Calculated properties

formula; space group; system; method; remark; result
TaNb3Mo3Al; R3; -1.5% biaxial strain in the (11-20) plane; r2SCAN; -; "electronic density of states near the Fermi level (within about 0.2 eV) 0.574 states/eV per atom; strain energy per atom 8.654 meV per atom; half-trace of the in-plane stress tensor (compression negative) -5.293 GPa"
Hf4ZrIr5; P4/mmm; in the Hf4ZrCo5 lattice; r2SCAN; doubtful; electronic density of states near the Fermi level (within about 0.2 eV) 0.761 states/eV per atom
Fe4Ir; I4/m; -; PBEsol; -; "electronic density of states near the Fermi level (within about 0.2 eV) 0.961 states/eV per atom; spin polarization around the Fermi energy 3.35 %; largest local spin magnetic moment μ_spin 2.425 Bohr magnetons; orbital contribution to the magnetic moment of the most magnetic element 0.089 Bohr magnetons"
Rh3Zn2Sb; P-3m1; -; PBEsol; -; electronic density of states near the Fermi level (within about 0.2 eV) 0.567 states/eV per atom
RhAl2Cu2; P4/m; -; LDA (VWN); -; electronic density of states near the Fermi level (within about 0.2 eV) 0.401 states/eV per atom
ZrCoNiCu; Pmmm; -; LDA; -; "electronic density of states near the Fermi level (within about 0.2 eV) 0.240 states/eV per atom; mean Fermi speed 3.287 10⁵ m/s"
PtTa2Te6; C2/m; in the PtV2Te6 lattice; rev-vdW-DF2; -; electronic density of states near the Fermi level (within about 0.2 eV) 0.522 states/eV per atom
Ta8Pb; I4/mmm; -; r2SCAN+SOC; -; electronic density of states near the Fermi level (within about 0.2 eV) 0.994 states/eV per atom
Pd4AuIn; C2/m; (001) biaxial strain, ε = +0.8%; LDA; -; electronic density of states near the Fermi level (within about 0.2 eV) 0.481 states/eV per atom
Hf3Fe4Ga; R-3m; -; r2SCAN; -; electronic density of states near the Fermi level (within about 0.2 eV) 0.753 states/eV per atom
Nb8Cd; I4/mmm; -; LDA; -; electronic density of states near the Fermi level (within about 0.2 eV) 1.036 states/eV per atom
Mg3Co4Ga; P4/mmm; -; LDA; -; "electronic density of states near the Fermi level (within about 0.2 eV) 1.209 states/eV per atom; spin polarization around the Fermi energy -52.13 %; largest local spin magnetic moment μ_spin 0.643 Bohr magnetons"
SmFe2C2; I4/mmm; (100) biaxial strain, ε = -1.5%; v2-sregTM; -; "electronic density of states near the Fermi level (within about 0.2 eV) 1.102 states/eV per atom; spin polarization around the Fermi energy 54.22 %; largest local spin magnetic moment μ_spin 5.303 Bohr magnetons"
Hf3Sc3CoSb2; P-62m; -; LDA; -; electronic density of states near the Fermi level (within about 0.2 eV) 1.290 states/eV per atom
W2Ta3Ni; P4/mmm; -; AM05; -; electronic density of states near the Fermi level (within about 0.2 eV) 0.956 states/eV per atom
CeCu2Sn2; I4/mmm; -; HSE06; -; "electronic density of states near the Fermi level (within about 0.2 eV) 0.255 states/eV per atom; spin polarization around the Fermi energy -1.32 %; largest local spin magnetic moment μ_spin 1.007 Bohr magnetons"
HfW2Sn; P21/m; -; PBEsol; -; electronic density of states near the Fermi level (within about 0.2 eV) 0.546 states/eV per atom
Zr3Ta3In2; I4mm; in the Ta3Nb3In2 lattice; r2SCAN+SOC; -; electronic density of states near the Fermi level (within about 0.2 eV) 0.708 states/eV per atom
InTe2; P-3m1; -; HSEsol; -; "electronic density of states near the Fermi level (within about 0.2 eV) 0.498 states/eV per atom; mean Fermi speed 8.330 10⁵ m/s"
MgLa3O; Pm-3m; at p = 0.5 GPa; PBEsol; -; electronic density of states near the Fermi level (within about 0.2 eV) 0.764 states/eV per atom
Ta2Zn; Fmmm; uniaxially strained by +1% along [010]; SCAN; -; "electronic density of states near the Fermi level (within about 0.2 eV) 0.715 states/eV per atom; mean Fermi speed 4.750 10⁵ m/s"
Zr4WN5; R-3m; -; MS2; -; electronic density of states near the Fermi level (within about 0.2 eV) 0.398 states/eV per atom
rocksalt cadmium(II) telluride; Fm-3m; -; SCAN; -; "electronic density of states near the Fermi level (within about 0.2 eV) 0.439 states/eV per atom; mean Fermi speed 5.440 10⁵ m/s"
Nb4RuAlC2; P-6m2; -; SCAN; -; electronic density of states near the Fermi level (within about 0.2 eV) 0.445 states/eV per atom
Ti3NbMo4; P4/mmm; -; r2SCAN; -; electronic density of states near the Fermi level (within about 0.2 eV) 1.358 states/eV per atom
InSbSe2; C2/c; -; SG4; -; electronic density of states near the Fermi level (within about 0.2 eV) 0.219 states/eV per atom
Lu2RhCuGe4; Amm2; uniaxially strained by -1% along [010]; PBEsol; -; "electronic density of states near the Fermi level (within about 0.2 eV) 0.290 states/eV per atom; strain energy per atom 0.338 meV per atom; uniaxial stress (tension positive) -0.710 GPa"
Pt3Sn; Pmmn; in the Ni3Sn lattice; r2SCAN; -; electronic density of states near the Fermi level (within about 0.2 eV) 0.293 states/eV per atom
VCu3; Fm-3m; -; PBEsol+SOC; -; electronic density of states near the Fermi level (within about 0.2 eV) 0.553 states/eV per atom
VSTe; I212121; -; SCAN+rVV10; -; "electronic density of states near the Fermi level (within about 0.2 eV) 0.505 states/eV per atom; spin polarization around the Fermi energy 99.98 %; largest local spin magnetic moment μ_spin 1.556 Bohr magnetons"
Lu2CuO4; I4/mmm; in the La2CuO4 lattice; r2SCAN; -; electronic density of states near the Fermi level (within about 0.2 eV) 0.106 states/eV per atom
MoCu; Pmma; -; HISS; -; "electronic density of states near the Fermi level (within about 0.2 eV) 0.484 states/eV per atom; mean Fermi speed 5.312 10⁵ m/s"